At the r²SCAN+rVV10 level, wurtzite AlN with Sr on 8.33% of the cation sites and Zr on 8.33% of the cation sites (stress-free, one quasi-random Al40Sr4Zr4N48 cell) shows an effective coordination number of nitrogen of 3.6 and a mean N bond length of 1.920 Å.

At the r²SCAN+rVV10 level, Zr-doped wurtzite Al0.75Sc0.25N with Zr on 6.25% of cation sites and charge-compensating vacancies on 2.08% of cation sites ((0001) film at 0% biaxial strain, one quasi-random Al32Sc12Zr3N48 cell) shows an effective coordination number of nitrogen of 3.7 and a mean N bond length of 1.943 Å.

According to r²SCAN+rVV10, wurtzite AlN with 16.7% Mg and 16.7% Ti on the cation sublattice (stress-free, one quasi-random Al32Mg8Ti8N48 cell) has an effective coordination number of nitrogen of 3.8 and a mean N bond length of 1.915 Å.

At the r²SCAN+rVV10 level, zinc blende Al0.67Sc0.33N with B on 4.17% of the cation sites (stress-free, one quasi-random Al30Sc16B2N48 cell) shows an effective coordination number of nitrogen of 3.7 and a mean N bond length of 1.922 Å.

At the r²SCAN+rVV10 level, wurtzite GaN with Mg on 25% of the cation sites and Ta on 12.5% of the cation sites (stress-free, one quasi-random Ga30Mg12Ta6N48 cell) shows an effective coordination number of nitrogen of 3.9 and a mean N bond length of 1.973 Å.

According to r²SCAN+rVV10, Al0.83Sc0.17N:Lu (16.7 cat%), layered hexagonal structure with the layers fixed flat (stress-free, one quasi-random Al32Sc8Lu8N48 cell) has an effective coordination number of nitrogen of 4.3 and a mean N bond length of 2.021 Å.

At the r²SCAN+rVV10 level, zinc blende Al0.67Sc0.33N with Ca on 8.33% of the cation sites and O on 8.33% of the anion sites (stress-free, one quasi-random Al28Sc16Ca4N44O4 cell) shows an effective coordination number of nitrogen of 3.7, a mean N bond length of 1.963 Å, an effective coordination number of oxygen of 3.3 and a mean O bond length of 1.976 Å.

According to r²SCAN+rVV10, AlN:Zn,Ti (25 and 25 cat%, respectively), layered hexagonal structure with the layers fixed flat (stress-free, one quasi-random Al24Zn12Ti12N48 cell) has an effective coordination number of nitrogen of 4.4 and a mean N bond length of 1.981 Å.

According to r²SCAN+rVV10, (Nb, N)-codoped HfO2 in the antipolar Pbca structure (12.5% cation and 6.25% anion substitution, respectively) (stress-free, one quasi-random Hf28Nb4O60N4 cell) has an effective coordination number of nitrogen of 3.3 and a mean N bond length of 2.056 Å.

According to r²SCAN+rVV10, GaN:Zn,Si (25 and 25 cat%, respectively), layered hexagonal structure with the layers fixed flat (stress-free, one quasi-random Ga24Zn12Si12N48 cell) has an effective coordination number of nitrogen of 3.4 and a mean N bond length of 1.884 Å.

According to r²SCAN+rVV10, wurtzite AlN with 16.7% Be and 16.7% Ge on the cation sublattice (stress-free, one quasi-random Al32Be8Ge8N48 cell) has an effective coordination number of nitrogen of 3.9 and a mean N bond length of 1.866 Å.

At the r²SCAN+rVV10 level, rock-salt Al0.75Sc0.25N with 6.25% Zr substitution and 2.08% compensating cation vacancies (both per cation site) (stress-free, one quasi-random Al32Sc12Zr3N48 cell) shows an effective coordination number of nitrogen of 5.6 and a mean N bond length of 2.091 Å.

At the r²SCAN+rVV10 level, wurtzite GaN with 4.17% Ca and 4.17% Zr on the cation sublattice (stress-free, one quasi-random Ga44Ca2Zr2N48 cell) shows an effective coordination number of nitrogen of 3.9 and a mean N bond length of 1.957 Å.

At the r²SCAN+rVV10 level, Lu-doped zinc-blende Al0.67Sc0.33N (4.17% of cations replaced) (stress-free, one quasi-random Al30Sc16Lu2N48 cell) shows an effective coordination number of nitrogen of 3.8 and a mean N bond length of 1.960 Å.

At the r²SCAN+rVV10 level, sphalerite-structure GaN:(Zn,Hf) with 16.7 at.% Zn and 16.7 at.% Hf relative to all cations (stress-free, one quasi-random Ga32Zn8Hf8N48 cell) shows an effective coordination number of nitrogen of 3.9 and a mean N bond length of 1.979 Å.

According to r²SCAN+rVV10, wurtzite AlN with 8.33% Zn and 8.33% Hf on the cation sublattice ((0001) film at +3% biaxial strain, one quasi-random Al40Zn4Hf4N48 cell) has an effective coordination number of nitrogen of 3.9 and a mean N bond length of 1.938 Å.